r²SCAN predicts that LaAuSn (F-43m) has a mean electron mass of 0.35 m_e.
r²SCAN+rVV10 gives NaAuNpSe₃ (Cmcm) a mean electron mass of 4.20 m_e.
r²SCAN+rVV10 predicts that Ba₂CdAsP (Cmc2₁) has a mean electron mass of 0.23 m_e.
r²SCAN+rVV10 predicts that C₂₄H₂₂I₆S₆ (P-1) has a mean electron mass of 7.40 m_e.
r²SCAN+rVV10 gives TlAuH₂Cl₈ (P-1) a mean electron mass of 2.20 m_e.
r²SCAN+rVV10 gives Tl₂CeSmS₄ (P2/m) a mean electron mass of 4.10 m_e.
r²SCAN+rVV10 gives K2Sc2SnSe6 (C2/m) a mean electron mass of 0.66 m_e.
r²SCAN gives Sc₃O₄I (Cmcm) a mean electron mass of 1.80 m_e.
r²SCAN+U+rVV10 predicts that Na₂SrMnBr₆ (R3) has a mean electron mass of 0.38 m_e.
r²SCAN+rVV10 predicts that Ba₂(CN₂)ICl (Cm) has a mean electron mass of 0.51 m_e.
r²SCAN+rVV10 predicts that Yb2SI2 (R-3m) has a mean electron mass of 0.54 m_e.
r²SCAN+U+rVV10 predicts that Pm₂MnCl₈ (C2/m) has a mean electron mass of 1.90 m_e.
r²SCAN+rVV10 gives RbNa₂GaI₄ (P2/m) a mean electron mass of 0.56 m_e.
r²SCAN gives Nb₉O₂₁(PO₄) (C2) a mean electron mass of 1.50 m_e.
r²SCAN+U+rVV10 predicts that RbMnVCl₆ (C2) has a mean electron mass of 10.00 m_e.
r²SCAN predicts that Ca₂HoSbO₆ (R3) has a mean electron mass of 0.48 m_e.